First-principles data

| compound | method | remark | defect segregation energy, E_seg, from the IrAl bulk to the boundary (negative for attraction) [eV] |
|---|---|---|---|
| diffusion of the Ir vacancy along the Σ3 (112)[1-10] symmetric tilt grain boundary in CsCl-type IrAl | RPBE | not checked against measurements | 0.22 |